Crystal & Symmetry & Case & Method & Remark & Result \\
\hline
KNa2YSi6O15 & Imma & F on O's site, site 16j at 0.19 0.09 0.08 & HSE06 & - & trap level E$_t$ − E$_v$ (-/+) 5.30 eV; trap depth E$_c$ − E$_t$ (-/+) 1.41 eV \\
wolframite-type ScNbO$_4$ & P2/c & Zr$_{Sc}$ center & HSE06 & further charges may be stable & trap level E$_t$ − E$_v$ (0/+) 4.45 eV; trap depth E$_c$ − E$_t$ (0/+) 0.76 eV \\
Sr$_3$WN$_4$ & Pmn2$_1$ & N$_{i}$ center & HSE06 & - & trap level E$_t$ − E$_v$ (0/+) 0.72 eV; trap depth E$_c$ − E$_t$ (0/+) 2.41 eV; trap level E$_t$ − E$_v$ (-/0) 1.94 eV; trap depth E$_c$ − E$_t$ (-/0) 1.19 eV \\
Ho$_2$Si$_4$CN$_6$ & P2$_1$/c & V$_{Si}$ center, on the 4e position, fractional coordinates 0.18, 0.23, 0.66 & HSE06 & 4f levels left out & trap level E$_t$ − E$_v$ (2+/4+) 0.64 eV; trap depth E$_c$ − E$_t$ (2+/4+) 3.78 eV; trap level E$_t$ − E$_v$ (3-/2+) 2.37 eV; trap depth E$_c$ − E$_t$ (3-/2+) 2.05 eV; trap level E$_t$ − E$_v$ (4-/3-) 2.40 eV; trap depth E$_c$ − E$_t$ (4-/3-) 2.03 eV \\
ReO3-type AlF$_3$ & - & V$_{F}$ center & HSE06 & The perfect crystal gains by a distortion that a defect or a carrier set off in another calculation, so it is probably unstable at 0 K, and these numbers are for the undistorted form & trap level E$_t$ − E$_v$ (0/+) 7.08 eV; trap depth E$_c$ − E$_t$ (0/+) 3.04 eV; trap level E$_t$ − E$_v$ (-/0) 7.55 eV; trap depth E$_c$ − E$_t$ (-/0) 2.56 eV \\
BiSb$_3$Te$_6$ & Cm & Sb$_{i}$ center & r2SCAN+rVV10 with HSE06 band edges & further charges may be stable & trap level E$_t$ − E$_v$ (0/3+) 0.46 eV; trap depth E$_c$ − E$_t$ (0/3+) 0.06 eV \\
ordered Mg$_{0.5}$Hg$_{0.5}$SnP$_2$ & I$\bar{4}$ & Al$_{Sn}$ center, 2b (0, 0, 0.5) & r2SCAN+rVV10 with HSE06 band edges & - & trap level E$_t$ − E$_v$ (-/0) 0.03 eV; trap depth E$_c$ − E$_t$ (-/0) 1.32 eV \\
Zn$_2$AlO$_2$N & Cmc2$_1$ & Co$_{Zn}$ center & HSE06 & - & trap level E$_t$ − E$_v$ (0/+) 0.80 eV; trap depth E$_c$ − E$_t$ (0/+) 2.51 eV \\
zinc-blende AlN & - & O$_{N}$ center & DD-RSH-CAM & - & trap level E$_t$ − E$_v$ (0/+) 5.49 eV; trap depth E$_c$ − E$_t$ (0/+) 0.08 eV \\
3C-SiC & - & N$_{C}$–V$_{C}$ pair & r2SCAN & - & trap level E$_t$ − E$_v$ (2+/3+) 0.77 eV; trap level E$_t$ − E$_v$ (+/2+) 1.03 eV; trap level E$_t$ − E$_v$ (0/+) 1.41 eV; trap level E$_t$ − E$_v$ (-/0) 1.78 eV \\
Sr$_2$Ge$_2$Se$_5$ & P2$_1$/c & P$_{Se}$ center, on the 4e position, fractional coordinates 0.1, 0.09, 0.94 & HSE06 & - & trap level E$_t$ − E$_v$ (-/+) 1.08 eV; trap depth E$_c$ − E$_t$ (-/+) 1.07 eV \\
Bi$_{10}$Mo$_3$O$_{24}$ & C2 & V$_{Mo}$ center & HSE06 & further charges may be stable; From another starting structure this defect rearranged the whole cell, so a lower form exists, its energies are upper limits, and its levels may be wrong & trap level E$_t$ − E$_v$ (-/+) 1.37 eV; trap depth E$_c$ − E$_t$ (-/+) 2.45 eV; trap level E$_t$ − E$_v$ (2-/-) 1.53 eV; trap depth E$_c$ − E$_t$ (2-/-) 2.29 eV; trap level E$_t$ − E$_v$ (3-/2-) 2.09 eV; trap depth E$_c$ − E$_t$ (3-/2-) 1.72 eV \\
ScAl$_3$C$_3$ & P6$_3$/mmc & Mg$_{Sc}$ center & r2SCAN with HSE06 band edges & - & trap level E$_t$ − E$_v$ (-/0) 0.00 eV; trap depth E$_c$ − E$_t$ (-/0) 0.74 eV \\
MgPSeS$_2$ & C2/m & V$_{Mg}$ center & r2SCAN+rVV10 with HSE06 band edges & further charges may be stable & trap level E$_t$ − E$_v$ (+/2+) 0.09 eV; trap depth E$_c$ − E$_t$ (+/2+) 3.36 eV; trap level E$_t$ − E$_v$ (0/+) 0.57 eV; trap depth E$_c$ − E$_t$ (0/+) 2.88 eV; trap level E$_t$ − E$_v$ (-/0) 0.84 eV; trap depth E$_c$ − E$_t$ (-/0) 2.61 eV \\
2H-CuInO$_2$ & - & Mg$_{Cu}$ center & r2SCAN with HSE06 band edges & - & trap level E$_t$ − E$_v$ (0/+) 1.58 eV; trap depth E$_c$ − E$_t$ (0/+) 0.10 eV \\
CaHfTi$_2$O$_7$ & P$\bar{1}$ & V$_{Ca}$ center, Wyck. 2i, x/a = 0.0, y/b = 0.25, z/c = 0.01 & DD-RSH-CAM & - & trap level E$_t$ − E$_v$ (2+/4+) 0.98 eV; trap depth E$_c$ − E$_t$ (2+/4+) 4.87 eV; trap level E$_t$ − E$_v$ (+/2+) 1.88 eV; trap depth E$_c$ − E$_t$ (+/2+) 3.98 eV \\
pyrochlore In$_2$Ge$_2$O$_7$ & - & Sb$_{Ge}$ center & HSE06 & further charges may be stable & trap level E$_t$ − E$_v$ (0/+) 3.09 eV; trap depth E$_c$ − E$_t$ (0/+) 0.00 eV \\
Bi$_3$InO$_6$ & R$\bar{3}$ & V$_{O}$ center, on the 18f position with (x, y, z) = (0.06, 0.2, 0.39) & HSE06 & further charges may be stable & trap level E$_t$ − E$_v$ (0/2+) 2.02 eV; trap depth E$_c$ − E$_t$ (0/2+) 1.37 eV \\
KAuS$_5$ & Ibam & P$_{S}$ center, Wyckoff position 16k (0.21, 0.18, 0.11) & HSE06 & - & trap level E$_t$ − E$_v$ (0/+) 0.71 eV; trap depth E$_c$ − E$_t$ (0/+) 1.91 eV; trap level E$_t$ − E$_v$ (-/0) 1.61 eV; trap depth E$_c$ − E$_t$ (-/0) 1.00 eV \\
barium tetragermanate-type BaSi$_4$O$_9$ & P321 & O$_{i}$ center & DD-RSH-CAM & - & trap level E$_t$ − E$_v$ (0/2+) 2.61 eV; trap depth E$_c$ − E$_t$ (0/2+) 6.10 eV; trap level E$_t$ − E$_v$ (-/0) 5.10 eV; trap depth E$_c$ − E$_t$ (-/0) 3.60 eV; trap level E$_t$ − E$_v$ (2-/-) 6.55 eV; trap depth E$_c$ − E$_t$ (2-/-) 2.15 eV \\
BiZn$_2$VO$_6$ & P$\bar{1}$ & F$_{O}$ center, Wyck. 2i, x/a = 0.36, y/b = 0.19, z/c = 0.49 & r2SCAN with HSE06 band edges & further charges may be stable & trap level E$_t$ − E$_v$ (0/+) 3.21 eV; trap depth E$_c$ − E$_t$ (0/+) 0.83 eV \\
cubic In$_2$O$_3$ & - & P$_{i}$ center & HSE06 & - & trap level E$_t$ − E$_v$ (4+/5+) 1.86 eV; trap depth E$_c$ − E$_t$ (4+/5+) 0.73 eV; trap level E$_t$ − E$_v$ (3+/4+) 2.22 eV; trap depth E$_c$ − E$_t$ (3+/4+) 0.37 eV; trap level E$_t$ − E$_v$ (2+/3+) 2.37 eV; trap depth E$_c$ − E$_t$ (2+/3+) 0.23 eV \\
HfP$_2$S$_6$ & Fdd2 & Cl$_{S}$ center, 16b (0.01, 0.27, 0.33) & r2SCAN+rVV10 with HSE06 band edges & - & trap level E$_t$ − E$_v$ (-/+) 1.49 eV; trap depth E$_c$ − E$_t$ (-/+) 1.76 eV \\
β-Ga$_2$O$_3$ & C2/m & C$_{O}$–Mg$_{Ga}$ pair & PBE0 & - & trap level E$_t$ − E$_v$ (-/0) 3.75 eV; trap level E$_t$ − E$_v$ (2-/-) 4.20 eV \\